- Lu₂SbTe (space group R3m): vdW-DF-cx formation energy per atom -1.07 eV atom⁻¹
- InAlPSb (space group P2221): PBEsol+D3(BJ)+SOC formation energy per atom -0.11 eV atom⁻¹
- In₂BiSbSe₄Te₂ (space group Cm): r2SCAN+D3(BJ) formation energy per atom -0.46 eV atom⁻¹
- InGa4P5 (space group R3m): HSE06 formation energy per atom -0.46 eV atom⁻¹
- CaZnW₂O₈ (space group I-4): HSE06 formation energy per atom -2.22 eV atom⁻¹
- V₅Ga (space group Cmmm): LDA (remark: doubtful: it includes the strain energy of another functional's geometry) formation energy per atom -0.12 eV atom⁻¹
- LaYAgCu (space group P4mm): PET-MAD-S 1.6 (machine-learned potential) formation energy per atom -0.22 eV atom⁻¹
- Ba2Ni3Ga (space group Pmm2): PET-OMat-S (machine-learned potential) formation energy per atom -0.06 eV atom⁻¹
- C15 LaNi₂ (space group Fd-3m): RPA@PBEsol (remark: doubtful: it includes the strain energy of another functional's geometry) formation energy per atom -0.23 eV atom⁻¹; vs experimental value: LaNi2 (phase not stated): formation enthalpy = -59.9 kJ/mol
- SrAu₄In (space group F-43m): rev-vdW-DF2 formation energy per atom -0.43 eV atom⁻¹
- Ti₂CS (space group R3m): HSE06 (remark: doubtful: it includes the strain energy of another functional's geometry) formation energy per atom -1.39 eV atom⁻¹
- barium dititanate (BaTi₂O₅) (space group C2): r2SCAN+rVV10 formation energy per atom -3.46 eV atom⁻¹
- platinum(II) sulfide (PtS) (space group R3m): HSE06 formation energy per atom -0.14 eV atom⁻¹; vs experimental value: PtS (cooperite, P42/mmc): formation enthalpy = -81.6 kJ/mol
- Li₆NO₅I (space group F-43m): r2SCAN+D3(BJ)-ATM formation energy per atom -1.53 eV atom⁻¹
- VMo (space group Fd-3m): RPA@r2SCAN formation energy per atom -0.11 eV atom⁻¹
- CoGe₂I₆ (space group C2/m): r2SCAN+rVV10 formation energy per atom -0.55 eV atom⁻¹
- TaVCN (space group P-3m1): HSE06 formation energy per atom -0.61 eV atom⁻¹
- Pd₂GeSi (space group Pmc2₁): r2SCAN formation energy per atom -0.46 eV atom⁻¹
- SrRuIrSe6 (space group P312): PET-OMat-S (machine-learned potential) formation energy per atom -0.47 eV atom⁻¹
- CuInBi (space group P6₃mc): MS-B86bl formation energy per atom 0.10 eV atom⁻¹
- spinel copper(II) gallate: r2SCAN+D3(BJ)-ATM (remark: doubtful: the cell's symmetry or starting geometry may have kept it from a lower structure) formation energy per atom -1.64 eV atom⁻¹; vs experimental value: formation enthalpy = -1228 kJ/mol (298 K)
- PdCu4As (space group F-43m): r2SCAN-L formation energy per atom 0.10 eV atom⁻¹
- Rb₄Se₃S (space group P3m1): MACE-MPA-0 (machine-learned potential) formation energy per atom -0.91 eV atom⁻¹
- Hf₂TiSe₄Te₂ (space group P3m1): r2SCAN (remark: doubtful: it includes the strain energy of another functional's geometry) formation energy per atom -1.28 eV atom⁻¹